Calculated properties

At the Boltzmann equation in PET-MAD, on a structure that the potential relaxed and DFT didn't level, OsGa2 (space group Fddd, orthorhombic) (temperature: 300) shows a mean lattice thermal conductivity κL at 300 K (BTE, machine learning potential) of 8.33 W/m-K, a maximum directional lattice thermal conductivity κ_lat at T = 300 K (BTE with MLIP force constants) of 10.08 W/m-K, a lattice thermal conductivity along the least conductive direction at 300 K (BTE, machine-learned potential) of 6.90 W/m-K, a κL anisotropy (max/min) at 300 K from the phonon BTE with an ML potential of 1.46, a κL,avg (300 K, isotopically pure, BTE, MLIP) of 8.43 W/m-K and a mode-averaged relative phonon linewidth ⟨Γ/ω⟩ (MLFF + BTE, 300 K) of 1.00 %. According to DFT-r2SCAN, Co3Ge2Si (space group P-6, hexagonal) has a bulk modulus K of 186 GPa. At the G0W0 with spin-orbit coupling level, Rb2BiTaO6 (space group Fm-3m, cubic) shows a calculated bandgap of 2.22 eV. At the DFT-r2SCAN level, Mo2Os7C (space group P-6m2, hexagonal) shows a formation enthalpy of 0.02 eV per atom. At the DFT-PBEsol level, TaNb2N4 (space group P4/mmm, tetragonal) shows a volume per atom of 11.1 Å³ per atom. At the DFT-r2SCAN level, Pb4Hf3TiO12 (space group Pc) shows a formation enthalpy of -2.70 eV per atom. At the Boltzmann equation in PET-MAD, on a structure that the potential relaxed and DFT didn't level, IrSbTe (space group P213) (temperature: 300, grain: 50) shows a mean lattice thermal conductivity κL at 300 K (BTE, machine learning potential) of 17.04 W/m-K, a maximum directional lattice thermal conductivity κ_lat at T = 300 K (BTE with MLIP force constants) of 17.04 W/m-K, a lattice thermal conductivity along the least conductive direction at 300 K (BTE, machine-learned potential) of 17.04 W/m-K, a κL anisotropy (max/min) at 300 K from the phonon BTE with an ML potential of 1.00, a κL,avg (300 K, isotopically pure, BTE, MLIP) of 17.54 W/m-K and a mode-averaged relative phonon linewidth ⟨Γ/ω⟩ (MLFF + BTE, 300 K) of 0.23 %. According to DFT-r2SCAN, Mg3Zr9C2N10 (space group P-3m1, trigonal) has a ρ(300 K) for 8 nm × 8 nm wire from r2SCAN of 41.6 μΩ cm. According to DFT-r2SCAN, ZnGa4As4S (space group Imm2, orthorhombic) has a G of 45 GPa and a Young's modulus (Y) of 111 GPa. At the DFT-r2SCAN level, Sc5ZrN6 (space group C2/m, monoclinic) shows an electrical resistivity due to phonon scattering at 300 K in the direction of highest conductivity, calculated with r²SCAN of 11.17 μΩ cm, a maximum-to-minimum directional resistivity ratio from the r²SCAN functional of 1.05, an electrical resistivity due to phonon scattering at 77 K, calculated with Ziman's formula and the r2SCAN functional of 0.31 μΩ cm, a phonon-limited TCR at 300 K of 0.546 % per K, a r2SCAN Drude scattering time τ at 300 K of 23.0 fs and a ħω_p (r²SCAN) of 4.31 eV. At the r2SCAN+rVV10 level, Li3PbBi3ZnCl16 (space group P-4, tetragonal) shows an orientation-averaged dn/dp of 12.57 10⁻³ per GPa, a highest photoelastic stress coefficient of 47.4 per TPa, a maximum acousto-optical figure of merit n⁶p²/(ρv³) for longitudinal sound waves of 12.22 10⁻¹⁵ s³/kg and a highest value of the Brillouin figure n⁷p²/(ρv) of 291.4 10⁻⁹ m² s/kg. At the DFT-r2SCAN level, CrMnSi4 (space group P6_222, hexagonal) shows a formation enthalpy of -0.18 eV per atom.